{"compound": "Rb₂CuMgF₆", "space_group": "P4/mmm, #123", "method": "HSE06", "calculated least direct gap [eV]": 3.18}
{"compound": "EuAgMo2O8", "space_group": "I-4", "method": "HSE06", "calculated least direct gap [eV]": 1.96}
{"compound": "Eu2GeS4", "space_group": "P21", "method": "HSE06", "calculated least direct gap [eV]": 2.03}
{"compound": "K2Co(HPO3)2·2H2O", "space_group": "C2/m", "method": "HSE06", "calculated least direct gap [eV]": 5.01}